First-principles data

Task: estimate the HSE06 result for vacancy-compensated Al-doped Pca2₁ Hf$_{0.75}$Zr$_{0.25}$O$_2$, Al on 12.5% of cation sites and vacancies on 3.12% of O sites (σ = 0, single SQS configuration, Hf$_{21}$Zr$_7$Al$_4$O$_{62}$) (remark: not checked against measurements; uncertain, as one strain is very soft).
Answer: Hill average of the bulk modulus, K$_H$ 149 GPa and Hill average of the shear modulus, μ$_H$ 68 GPa

Q: What does LDA give for polar orthorhombic (Pca21) HfO2 with Ca on 6.25% of the cation sites and compensating vacancies on 3.12% of the O sites (stress-free, one quasi-random Hf30Ca2O62 cell) (remark: not checked against measurements)?
A: The Hill average of the bulk modulus, K$_H$ is 223 GPa and the Hill average of the shear modulus, μ$_H$ is 104 GPa.

Task: estimate the r²SCAN+rVV10 result for vacancy-compensated Sr-doped Pca2₁ HfO$_2$, Sr on 3.12% of cation sites and vacancies on 1.56% of O sites (σ = 0, single SQS configuration, Hf$_{31}$SrO$_{63}$) (remark: not checked against measurements).
Answer: Hill average of the bulk modulus, K$_H$ 217 GPa and Hill average of the shear modulus, μ$_H$ 113 GPa

Task: estimate the LDA result for vacancy-compensated Sb-doped Pca2₁ ZrO$_2$, Sb on 6.25% of cation sites and vacancies on 1.56% of O sites (σ = 0, single SQS configuration, Zr$_{30}$Sb$_2$O$_{63}$) (remark: not checked against measurements).
Answer: Hill average of the bulk modulus, K$_H$ 206 GPa and Hill average of the shear modulus, μ$_H$ 101 GPa

Task: estimate the LDA result for charge-compensated Al/Ce co-doped polar orthorhombic Hf$_{0.5}$Zr$_{0.5}$O$_2$ (Pca2_1) with Al on 6.25% and Ce on 3.12% of cation sites and vacancies on 1.56% of O sites (σ = 0, single SQS configuration, Zr$_{15}$Hf$_{14}$Al$_2$CeO$_{63}$) (remark: not checked against measurements).
Answer: Hill average of the bulk modulus, K$_H$ 213 GPa and Hill average of the shear modulus, μ$_H$ 95 GPa

Task: estimate the HSE06 result for polar orthorhombic Hf$_{0.5}$Zr$_{0.5}$O$_2$ (space group 29) with a cation-site Ti fraction of 18.8% (σ = 0, single SQS configuration, Hf$_{13}$Zr$_{13}$Ti$_6$O$_{64}$) (remark: not checked against measurements; uncertain, as one strain is very soft).
Answer: Hill average of the bulk modulus, K$_H$ 100 GPa and Hill average of the shear modulus, μ$_H$ 70 GPa

Q: What does r²SCAN give for polar orthorhombic (Pca21) Hf0.5Zr0.5O2 with uncompensated vacancies on 3.12% of the O sites (stress-free, one quasi-random Hf16Zr16O62 cell) (remark: not checked against measurements)?
A: The Hill average of the bulk modulus, K$_H$ is 207 GPa and the Hill average of the shear modulus, μ$_H$ is 110 GPa.

Q: What does r²SCAN+rVV10 give for Mn-doped m-Hf$_{0.5}$Zr$_{0.5}$O$_2$ (P21/c), 9.38 cat% Mn, with 4.69% compensating O vacancies (σ = 0, single SQS configuration, Zr$_{15}$Hf$_{14}$Mn$_3$O$_{61}$) (remark: not checked against measurements)?
A: The Hill average of the bulk modulus, K$_H$ is 193 GPa and the Hill average of the shear modulus, μ$_H$ is 85 GPa.